DFT results

| Compound | Space group | System | measured | Method | Result |
|---|---|---|---|---|---|
| ZrBaGeO5 | C2/c, no. 15 | - | - | r2SCAN | strong optical absorption onset E_onset at 10 μm⁻¹ 5.255 eV; reflectance R at λ = 589 nm 10.66 %; n(589 nm) 1.970; extinction coefficient κ (λ = 589 nm) 0.000; n(193 nm) 2.251; extinction coefficient κ (λ = 193 nm) 1.062 |
| Al2In3AsSb4 | Imm2, no. 44 | - | - | r2SCAN | strong optical absorption onset E_onset at 10 μm⁻¹ 1.714 eV; reflectance R at λ = 589 nm 39.74 %; n(589 nm) 4.120; extinction coefficient κ (λ = 589 nm) 1.064; n(193 nm) 0.866; extinction coefficient κ (λ = 193 nm) 2.247 |
| Na4Y2ScInS8 | C2/m | +1% biaxial strain in the (100) plane | - | HSE06 | strong optical absorption onset E_onset at 10 μm⁻¹ 3.507 eV; reflectance R at λ = 589 nm 17.61 %; n(589 nm) 2.446; extinction coefficient κ (λ = 589 nm) 0.002; n(193 nm) 2.612; extinction coefficient κ (λ = 193 nm) 1.235 |
| Al4ZnMgO8 | Amm2, no. 38 | - | - | r2SCAN | strong optical absorption onset E_onset at 10 μm⁻¹ 6.412 eV; reflectance R at λ = 589 nm 8.015 %; n(589 nm) 1.790; extinction coefficient κ (λ = 589 nm) 0.000; n(193 nm) 2.055; extinction coefficient κ (λ = 193 nm) 0.154 |
| NaYSSe | R3m | +3% shear strain between [0001] and [1-100] | - | LDA | strong optical absorption onset E_onset at 10 μm⁻¹ 2.769 eV; reflectance R at λ = 589 nm 24.02 %; n(589 nm) 2.922; extinction coefficient κ (λ = 589 nm) 0.000; n(193 nm) 2.051; extinction coefficient κ (λ = 193 nm) 2.068 |
| lanthanum pyrosilicate | C2/m, no. 12 | at a pressure of 10 GPa | La2Si2O7 (phase not stated) at ambient pressure: refractive index 1.752 (at 589 nm, least principal value) | LC-ωPBE | strong optical absorption onset E_onset at 10 μm⁻¹ 12.71 eV; reflectance R at λ = 589 nm 5.088 %; n(589 nm) 1.583; extinction coefficient κ (λ = 589 nm) 0.000; n(193 nm) 1.641; extinction coefficient κ (λ = 193 nm) 0.000 |
| AlNa2H5 | P4/mmm, no. 123 | - | - | DD-PBE0 | strong optical absorption onset E_onset at 10 μm⁻¹ 7.322 eV; reflectance R at λ = 589 nm 5.562 %; n(589 nm) 1.617; extinction coefficient κ (λ = 589 nm) 0.000; n(193 nm) 1.992; extinction coefficient κ (λ = 193 nm) 0.019 |
| NiN4H6O4 | C2/m, no. 12 | - | - | rev-vdW-DF2 | strong optical absorption onset E_onset at 10 μm⁻¹ 2.610 eV; reflectance R at λ = 589 nm 14.82 %; n(589 nm) 2.250; extinction coefficient κ (λ = 589 nm) 0.052; n(193 nm) 1.296; extinction coefficient κ (λ = 193 nm) 0.159 |
| Sb2STe2 | P2/m, no. 10 | uniaxial strain ∥ [010]: +1% | - | HLE17 | strong optical absorption onset E_onset at 10 μm⁻¹ 1.104 eV; reflectance R at λ = 589 nm 61.53 %; n(589 nm) 5.225; extinction coefficient κ (λ = 589 nm) 3.947; n(193 nm) 1.138; extinction coefficient κ (λ = 193 nm) 1.383 |
| MoCa2SrN4 | Pmn2_1, no. 31 | - | - | PBEsol | strong optical absorption onset E_onset at 10 μm⁻¹ 3.079 eV; extinction coefficient κ (λ = 589 nm) 0.000 |
| InKS2 | Pna2_1, no. 33 | - | - | HSE06 | strong optical absorption onset E_onset at 10 μm⁻¹ 3.849 eV; reflectance R at λ = 589 nm 13.68 %; n(589 nm) 2.174; extinction coefficient κ (λ = 589 nm) 0.000; n(193 nm) 2.538; extinction coefficient κ (λ = 193 nm) 1.484 |
| Ge4SO7 | R3, no. 146 | - | - | r2SCAN | strong optical absorption onset E_onset at 10 μm⁻¹ 2.628 eV; reflectance R at λ = 589 nm 20.78 %; n(589 nm) 2.639; extinction coefficient κ (λ = 589 nm) 0.289; n(193 nm) 2.430; extinction coefficient κ (λ = 193 nm) 0.920 |
| ordered CdS0.8Se0.2 | I4/m, no. 87 | uniaxial strain ∥ [001]: -2% | - | mBJ | strong optical absorption onset E_onset at 10 μm⁻¹ 3.432 eV; reflectance R at λ = 589 nm 21.48 %; n(589 nm) 2.728; extinction coefficient κ (λ = 589 nm) 0.002; n(193 nm) 1.749; extinction coefficient κ (λ = 193 nm) 1.752 |
| PtZrSSe3 | Cm, no. 8 | - | - | HSE06+D3 | strong optical absorption onset E_onset at 10 μm⁻¹ 1.872 eV; reflectance R at λ = 589 nm 38.74 %; n(589 nm) 4.035; extinction coefficient κ (λ = 589 nm) 0.998; n(193 nm) 2.046; extinction coefficient κ (λ = 193 nm) 1.889 |
| WV2HfO10 | P4, no. 75 | at a pressure of 10 GPa | - | mBJ | strong optical absorption onset E_onset at 10 μm⁻¹ 3.755 eV; reflectance R at λ = 589 nm 18.38 %; n(589 nm) 2.500; extinction coefficient κ (λ = 589 nm) 0.029; n(193 nm) 1.846; extinction coefficient κ (λ = 193 nm) 1.084 |
| epsilon-Bi2O3 | Pccn | +2% uniaxial strain along [100], other dimensions held | unstrained Bi2O3 (monoclinic, P21/c): refractive index 2.45 (at 589 nm, only one index listed) | PBEsol | strong optical absorption onset E_onset at 10 μm⁻¹ 3.090 eV; reflectance R at λ = 589 nm 21.13 %; n(589 nm) 2.701; extinction coefficient κ (λ = 589 nm) 0.000; n(193 nm) 2.027; extinction coefficient κ (λ = 193 nm) 1.796 |